Task: estimate the LC-ωPBE-D3(BJ)/SMD//B3LYP-D4 result for the aqueous cleavage of the Si-H bond of Si(SiH3)3-H (a cluster model of silicon) by HF2⁻ with NH4⁺ (3 further explicit waters, etchant at 1 mol/L, its parts already together, associative path) (remark: this method missed its lab check).
Answer: maximum Gibbs energy rise from the reactants or any minimum to a later transition state at 25 °C 91.5 kJ mol⁻¹ and log10 k (Eyring, per bond, k in s⁻¹, 25 °C, 1 M preassociated etchant) -3.2

Q: What does PBE0-D3(BJ)/SMD//B3LYP-D4 give for NH3-induced splitting of Si(OSiH3)2F-OSiH3 (SiO2 model cluster) at its Si–O bond under aqueous conditions (3 further explicit waters, etchant at 1 mol/L, an alternative to the lowest path found, associative path) (remark: this method missed its lab check; the vibrations don't confirm a saddle)?
A: The maximum Gibbs energy rise from the reactants or any minimum to a later transition state at 25 °C is 79.0 kJ mol⁻¹.

Q: What does ωB97M-V/SMD//B3LYP-D4 give for the breaking of the Si-N bond by HF2⁻(aq) in SiN_x modeled as the cluster SiF3-NH2 (3 further explicit waters, etchant at 1 mol/L, a second alternative to the lowest path found, associative path) (remark: this method missed its lab check; rough, as a constrained structure stands in for a saddle; ωB97M-V's Si-N barriers are far below those from measured etch rates)?
A: The maximum Gibbs energy rise from the reactants or any minimum to a later transition state at 25 °C is 60.5 kJ mol⁻¹.

Task: estimate the PBE0-D3(BJ)/SMD//B3LYP-D4 result for rupture of the silicon–carbon bond of the low-k organosilicate model compound SiF3-CH3 by the OH⁻ anion in an aqueous medium (4 further explicit waters, etchant at 1 mol/L, associative path) (remark: this method missed its lab check).
Answer: maximum Gibbs energy rise from the reactants or any minimum to a later transition state at 25 °C 134.7 kJ mol⁻¹ and log₁₀(k_TST/s⁻¹) per bond (25 °C, [etchant] = 1 M) -10.8

Task: estimate the LC-ωPBE-D3(BJ)/SMD//B3LYP-D4 result for the aqueous cleavage of the Si-O bond of Si(OSiH3)(OH)2-OSiH3 (a cluster model of SiO2) by HF with H3O⁺ (3 further explicit waters, etchant at 1 mol/L, its parts already together, an alternative to the lowest path found, associative path) (remark: this method missed its lab check).
Answer: maximum Gibbs energy rise from the reactants or any minimum to a later transition state at 25 °C 72.6 kJ mol⁻¹

Task: estimate the LC-ωPBE-D3(BJ)/SMD//B3LYP-D4 result for HF2⁻-mediated Ge–Si bond scission in the SiGe model cluster GeF3-SiH3 in water (3 further explicit waters, etchant at 1 mol/L, associative path) (remark: this method missed its lab check; ωB97M-V's barriers for Ge and SiGe are far above those from measured etch rates).
Answer: maximum Gibbs energy rise from the reactants or any minimum to a later transition state at 25 °C 144.1 kJ mol⁻¹ and log₁₀(k_TST/s⁻¹) per bond (25 °C, [etchant] = 1 M) -12.5

Task: estimate the LC-ωPBE-D3(BJ)/SMD//B3LYP-D4 result for the aqueous cleavage of the Si-O bond of Si(OSiH3)F2-OSiH3 (a cluster model of SiO2) by water (helped by HF) (3 further explicit waters, etchant at 1 mol/L, an alternative to the lowest path found, associative path) (remark: this method missed its lab check).
Answer: maximum Gibbs energy rise from the reactants or any minimum to a later transition state at 25 °C 64.0 kJ mol⁻¹

Task: estimate the PBE0-D3(BJ)/SMD//B3LYP-D4 result for the aqueous cleavage of the Si-Si bond of SiH(SiH3)2-SiH3 (a cluster model of silicon) by HF2⁻ (3 further explicit waters, etchant at 1 mol/L, associative path) (remark: this method missed its lab check).
Answer: maximum Gibbs energy rise from the reactants or any minimum to a later transition state at 25 °C 121.4 kJ mol⁻¹ and log₁₀(k_TST/s⁻¹) per bond (25 °C, [etchant] = 1 M) -8.5

Q: What does ωB97M-V/C-PCM//B3LYP-D4 give for HCl-induced splitting of VO(OH)2-OVO(OH)2 (V2O5 model cluster) at its V–O bond under aqueous conditions (3 further explicit waters, etchant at 1 mol/L, its parts already together, an alternative to the lowest path found, a path on which the metal first binds the new group) (remark: this method missed its lab check; the metal has fewer neighbors than in many solids, so may react far more easily than its film; the metal may hold too few waters; ωB97M-V's barriers on metals are below measured ones; forms with a further bridge, which can be much lower, were left out)?
A: The maximum Gibbs energy rise from the reactants or any minimum to a later transition state at 25 °C is 97.8 kJ mol⁻¹.

Q: What does PBE0-D3(BJ)/SMD//B3LYP-D4 give for the aqueous oxidation of the Si-Si bond of SiH(GeH3)(SiH3)-SiH3 (a cluster model of SiGe) by peracetic acid (3 further explicit waters, etchant at 1 mol/L, one-step oxidation) (remark: this method missed its lab check)?
A: The maximum Gibbs energy rise from the reactants or any minimum to a later transition state at 25 °C is 100.7 kJ mol⁻¹ and the log₁₀(k_TST/s⁻¹) per bond (25 °C, [etchant] = 1 M) is -4.8.

Q: What does r²SCAN-D4/SMD//B3LYP-D4 give for HF-induced splitting of Ti(OH)2F-OTi(OH)3 (TiO2 model cluster) at its Ti–O bond under aqueous conditions (3 further explicit waters, etchant at 1 mol/L, a path on which the metal first binds the new group) (remark: this method missed its lab check; the metal has fewer neighbors than in many solids, so may react far more easily than its film; the metal may hold too few waters; ωB97M-V's barriers on metals are below measured ones; forms with a further bridge, which can be much lower, were left out)?
A: The maximum Gibbs energy rise from the reactants or any minimum to a later transition state at 25 °C is 48.7 kJ mol⁻¹ and the log₁₀(k_TST/s⁻¹) per bond (25 °C, [etchant] = 1 M) is 4.3.

Task: estimate the ωB97M-V/C-PCM//B3LYP-D4 result for the aqueous oxidation of the Si-H bond of Si(GeH3)(SiH3)(OH)-H (a cluster model of SiGe) by peracetic acid (3 further explicit waters, etchant at 1 mol/L, an alternative to the lowest path found, multistep oxidation) (remark: this method missed its lab check).
Answer: maximum Gibbs energy rise from the reactants or any minimum to a later transition state at 25 °C 119.4 kJ mol⁻¹

Q: What does r²SCAN-D4/SMD//B3LYP-D4 give for the aqueous cleavage of the Si-N bond of Si(NHSiH3)2F-NHSiH3 (a cluster model of silicon nitride) by water (helped by ethylenediamine) (3 further explicit waters, etchant at 1 mol/L, an alternative to the lowest path found, associative path) (remark: this method missed its lab check; ωB97M-V's Si-N barriers are far below those from measured etch rates)?
A: The maximum Gibbs energy rise from the reactants or any minimum to a later transition state at 25 °C is 43.4 kJ mol⁻¹.

Task: estimate the ωB97M-V/C-PCM//B3LYP-D4 result for neutral hydrolysis of the Si–O bond in the Zr silicate model cluster Si(OH)3-OZr(OH)3 in water (3 further explicit waters, in pure water, associative path) (remark: this method missed its lab check; the metal has fewer neighbors than in many solids, so may react far more easily than its film; the metal may hold too few waters; forms with a further bridge, which can be much lower, were left out).
Answer: maximum Gibbs energy rise from the reactants or any minimum to a later transition state at 25 °C 89.3 kJ mol⁻¹ and base-10 logarithm of the per-bond Eyring rate (s⁻¹) in neat water at 25 °C -2.8

Task: estimate the LC-ωPBE-D3(BJ)/SMD//B3LYP-D4 result for the aqueous cleavage of the Si-N bond of Si(NH2)(OH)2-N(SiH3)2 (a cluster model of silicon nitride) by water (helped by H3PO4) (3 further explicit waters, etchant at 1 mol/L, associative path) (remark: this method missed its lab check; ωB97M-V's Si-N barriers are far below those from measured etch rates).
Answer: maximum Gibbs energy rise from the reactants or any minimum to a later transition state at 25 °C 25.6 kJ mol⁻¹ and log₁₀(k_TST/s⁻¹) per bond (25 °C, [etchant] = 1 M) 8.3

Task: estimate the LC-ωPBE-D3(BJ)/SMD//B3LYP-D4 result for aqueous-phase OH⁻ attack cleaving the Si–O linkage of a SiF3-OB(OH)2 cluster representing borosilicate glass (3 further explicit waters, etchant at 1 mol/L, associative path) (remark: this method missed its lab check).
Answer: maximum Gibbs energy rise from the reactants or any minimum to a later transition state at 25 °C 57.0 kJ mol⁻¹ and log₁₀(k_TST/s⁻¹) per bond (25 °C, [etchant] = 1 M) 2.8